r2SCAN gives hexagonal TiPo(10-10) surface (P63/mmc, No. 194) (terminated by Po over 2 Ti) a Po surface-atom displacement along the outward normal, referenced to the slab center of 0.16 Å.

r2SCAN+rVV10 with HSE06 band edges gives a N substitutional on Te (N_Te) in rhombohedral MgZnTeSe (R3m, No. 160) an acceptor ionization energy (0/-1) of 0.11 eV and a (0/-1) charge transition level below the CBM of 2.43 eV.

r2SCAN gives a dilute Ga solute in cubic NbO (niobium oxide) (Pm-3m, No. 221) (remark: it replaces Nb; with a chemical potential of -0.38 eV for the replaced atom) a solution enthalpy referenced to the pure solute element of 1.59 eV.

r2SCAN predicts that the (10-11) surface plane of rhombohedral La3RhO6 (lanthanum rhodium oxide) (R-3, No. 148) (terminated by half a layer of Rh over 2 O, from the bulk band edges) has an electron affinity χ of 2.77 eV.

r2SCAN gives tetragonal Ta-Nb compound TaNb4(121) surface (I4/m, No. 87) (terminated by TaNb4 over TaNb4) a surface energy γ of 2.29 J m-2.

r2SCAN+rVV10 with HSE06 band edges predicts that S vacancy in HfSnS3 (Pnma) (site 4c at 0.27 0.25 0.22, in the growth that favours it most) (remark: further charges may be stable) has a formation energy with the Fermi level at midgap of 1.67 eV.

r2SCAN+U predicts that triclinic TiV7O12 (titanium vanadium oxide) (P1, No. 1) has a net magnetization of 0.00 Bohr magnetons per atom.

r2SCAN with HSE06 band edges gives an interstitial Cr atom (Cr_i) in α-Si3N4 (remark: further charges may be stable) a (-2/-3) charge transition level above the VBM of 5.58 eV and a (-2/-3) charge transition level below the CBM of 0.55 eV.

HSE06 predicts that the (110) surface plane of monoclinic Ca2Fe7O11 (calcium iron oxide) (C2/m, No. 12) (terminated by O (out of FeO2) over Fe, from the bulk band edges) has an electron affinity χ of 3.35 eV.

r2SCAN+rVV10 predicts that triclinic C11H10Cl2CuIN2S2(010) surface (P-1, No. 2) (terminated by HCl over H, from the bulk band edges) has an electron affinity χ of 3.11 eV.

r2SCAN predicts that a Mg substitutional on Zn complexed with an In substitutional on Zn (Mg_Zn–In_Zn) in ZnO (zinc oxide) has a lowest energy found at a separation of 4.56 Å relative to the nearest-neighbor pair (charge state +1) of -0.02 eV.

DD-RSH-CAM predicts that Nb on W's site in ScWN3 (R3c) has a (+3/-1) charge transition level above the VBM of 1.01 eV and a (+3/-1) charge transition level below the CBM of 1.37 eV.

HSE06 predicts that a Fe substitutional on Ga (Fe_Ga) in rhombohedral CdGa4As4S (R3m, No. 160) (Wyckoff position 3a (0, 0, 0.6)) has an acceptor ionization energy (0/-1) of 0.29 eV and a (0/-1) charge transition level below the CBM of 0.95 eV.

HSE06 on a learned potential's paths predicts that migration of the O vacancy in pyrochlore Y2Mn2O7 (ion charge: -2, path: the easiest) has a migration energy ΔE_m of 0.84 eV.

r2SCAN+rVV10 with HSE06 band edges predicts that the Te vacancy (V_Te) in monoclinic InAlTe3 (indium aluminum telluride) (Cc, No. 9) (lattice site 4a (0.39 0.43 0.65), growth environment most favourable for its incorporation) (remark: further charges may be stable) has a formation energy with the Fermi level at midgap of 1.07 eV.

r2SCAN with HSE06 band edges gives the Sn vacancy (V_Sn) in rutile SnO2 (P42/mnm, No. 136) a no. of unpaired e⁻ (charge +4) of 0.00, a no. of unpaired e⁻ (charge +2) of 0.00, a no. of unpaired e⁻ (charge +1) of 1, a no. of unpaired e⁻ (charge 0) of 0.00, a no. of unpaired e⁻ (charge -2) of 2 and a no. of unpaired e⁻ (charge -3) of 1.

r2SCAN predicts that the (001) surface plane of monoclinic Sr2PtHfO6 (strontium platinum hafnium oxide) (P21/c, No. 14) (terminated by Sr2O2 over 2 O, from the bulk band edges) has an ionisation energy of 3.28 eV.

r2SCAN with HSE06 band edges gives an interstitial H atom (H_i) in monoclinic Ag2Ga2SeS3 (C2, No. 5) a zero-phonon line energy E_ZPL for capture of a hole by the defect with charge -1 of 1.28 eV, a lattice reorganization energy λ (h⁺ capture, initial q = -1) of 0.64 eV, an average phonon energy for hole capture in charge state -1 of 69 meV, a classical barrier ΔE_b for non-radiative hole capture in the -1 charge state of 0.16 eV, a PL peak position for radiative hole capture by the -1 charge state of 0.64 eV and an emission linewidth at 300 K for hole capture by the -1 charge state of 0.53 eV.

HSE06 gives a Cl substitutional on O (Cl_O) in Ba5V3O12F apatite (12i site at (0.09, 0.35, 0.58)) a (+1/0) charge transition level above the VBM of 3.35 eV and a donor ionization energy (+1/0) of 2.34 eV.

HSE06 predicts that the (130) surface plane of orthorhombic AgNiF3 (silver nickel fluoride) (Cmcm, No. 63) (terminated by Ag over F, from the bulk band edges) has an ionisation energy of 7.11 eV.

r2SCAN+rVV10 with HSE06 band edges gives Na on W's site in 2H-WSe2 (P63/mmc) a no. of unpaired e⁻ (charge 0) of 1.

r2SCAN gives the (10-10) surface plane of hexagonal GdAgSi (gadolinium silver silicide) (P-62m, No. 189) (terminated by half a layer of Ag over GdAgSi) a vacuum work function of 3.67 eV.

r2SCAN predicts that a random alloy of W0.5Cr0.5 (Im-3m) has an average magnitude of the local W spin moment (atomic spheres) of 0.44 μ_B and an average magnitude of the local Cr spin moment (atomic spheres) of 1.89 μ_B.

r2SCAN predicts that orthorhombic Y-Pd compound Y3Pd5(001) surface (Cmcm, No. 63) (terminated by YPd3 over Pd) has a vacuum work function of 3.63 eV.